Al1 As4 B2 In1 (Pmm2, orthorhombic) / hybrid DFT (HSE06) (remark: doubtful: it includes the strain energy of another functional's geometry) / E_f: -0.01 eV atom⁻¹
Au1 Cu4 Er1 (F-43m, cubic) / DFT (r2SCAN) / magnetization M: 0.48 μ_B/atom
Mg2Ga (P4/nmm), on the lattice of Mg2Si / DFT (PBEsol) / calculated band gap: 0.00 eV
MoPAs (Cmc21), -1.5% biaxial strain in the (001) plane / DFT (LDA) / N(E) within ~0.2 eV of E_F: 0.161 states/eV per atom / strain energy: 7.844 meV per atom / mean in-plane stress σ_∥ (positive = tensile): -5.506 GPa
N4 Pt1 Si4 Zn1 (P42/mcm, tetragonal) / hybrid DFT (HSE06) / calculated band gap: 2.38 eV
Cu1 Ru2 Ta1 (I-4m2, tetragonal), constrained to the TaRu2Pt lattice / hybrid DFT (HSE06) / N(E) within ~0.2 eV of E_F: 0.401 states/eV per atom / spin polarization near the Fermi level: -29.75 % / maximum atom-resolved spin moment: 1.323 μB
Hf2BSe MAX phase, constrained to the Hf2CSe lattice / hybrid DFT (HSE06) / N(E) within ~0.2 eV of E_F: 0.314 states/eV per atom
GeC (P42/mnm) / r2SCAN+D3(BJ) / mean high-frequency relative permittivity: 7.356 / polarization-averaged long-wavelength refractive index: 2.712 / birefringence Δn (n_e − n_o): -0.076